DFT results

At the DFT (PBEsol) level, tetragonal MgSe2Te3Zn4 (I-4m2, no. 119) (+2.4% strain along the [001] axis, no transverse cell relaxation) shows an elastic strain energy of 2.972 meV per atom and a uniaxial stress σ (positive in tension) of 1.605 GPa.

According to SevenNet-0 (machine-learned potential), Al (shear strain of +2.25% between the [001] and [110] directions) has an elastic strain energy of 0.625 meV per atom and a shearing stress of 0.538 GPa.

At the PET-OMat-S+D3(BJ) (machine-learned potential) level, baddeleyite-type NNbO (P21/c, no. 14) (+0.5% biaxial strain parallel to (010)) shows an elastic strain energy of 0.639 meV per atom and an avg. in-plane stress (+ = tension) of 1.880 GPa.

At the PET-OMat-S (machine-learned potential) level, tetragonal Al4As2PSb (I-42m, no. 121) (+2% [100] uniaxial strain) shows an elastic strain energy of 2.147 meV per atom and a uniaxial stress σ (positive in tension) of 1.434 GPa.

According to DFT-LDA, GaBP2 (P3m1) (+1.5% biaxial strain in the (0001) plane) has an elastic strain energy of 5.575 meV per atom and an avg. in-plane stress (+ = tension) of 3.802 GPa.

At the rVV10 level, rhombohedral MgTe (R-3m, no. 166) (+2% [11-20] uniaxial strain) shows an elastic strain energy of 1.322 meV per atom and a uniaxial stress σ (positive in tension) of 0.629 GPa.

According to PET-MAD-S 1.6 (machine-learned potential), tetragonal F4La2S2Sr (I4/mmm, no. 139) (-1% biaxial strain parallel to (001)) has an elastic strain energy of 1.693 meV per atom and an avg. in-plane stress (+ = tension) of -1.534 GPa.

At the PET-OMAD-S (machine-learned potential) level, In4GaAs3Sb2 (R3m) (+0.5% biaxial strain in the (11-20) plane) shows an elastic strain energy of 0.432 meV per atom and an avg. in-plane stress (+ = tension) of 0.457 GPa.

At the DFT (PBEsol) level, In3Ga2As4Sb (R3m) (+2% biaxial strain in the (0001) plane) shows an elastic strain energy of 7.392 meV per atom and an avg. in-plane stress (+ = tension) of 2.107 GPa.

At the PET-OMAD-S (machine-learned potential) level, high-temperature hexagonal Al2BaO4 (shear strain of +3.6% between the [1-100] and [0001] directions) shows an elastic strain energy of 1.129 meV per atom and a shearing stress of 0.819 GPa.

According to PET-OMAD-S (machine-learned potential), hexagonal MoN (P63/mmc, no. 194) (+2.4% biaxial strain parallel to (10-10)) has an elastic strain energy of 22.93 meV per atom and an avg. in-plane stress (+ = tension) of 15.41 GPa.

According to r2SCAN meta-GGA, tetragonal Bi2O2Se (I4/mmm, no. 139) (+1% strain along the [100] axis, no transverse cell relaxation) has an elastic strain energy of 0.990 meV per atom and a uniaxial stress σ (positive in tension) of 1.664 GPa.

According to DFT-LDA, Mg2HgZnTe4 (Pmm2) (+1.6% biaxial strain in the (100) plane) has an elastic strain energy of 3.744 meV per atom and an avg. in-plane stress (+ = tension) of 1.169 GPa.

At the SevenNet-l3i5 (machine-learned potential) level, rhombohedral Al4As4InP (R3m, no. 160) (+0.75% [0001] uniaxial strain) shows an elastic strain energy of 0.418 meV per atom and a uniaxial stress σ (positive in tension) of 0.737 GPa.

According to r2SCAN meta-GGA, CdZn3S3Te (P3m1) (-1.5% uniaxial strain along [1-100]) has an elastic strain energy of 1.161 meV per atom and a uniaxial stress σ (positive in tension) of -1.064 GPa.

According to GFN1-xTB (tight binding), rhombohedral C2GeSi (R3m, no. 160) (+0.5% [0001] uniaxial strain) has an elastic strain energy of 0.360 meV per atom and a uniaxial stress σ (positive in tension) of 1.873 GPa.